[DFT-PBEsol] Zr2Si2SeS (P4mm) (remark: doubtful): energy relative to the composition-weighted average of ZrSiS and ZrSiSe in their P4/nmm forms = 10.34 meV atom⁻¹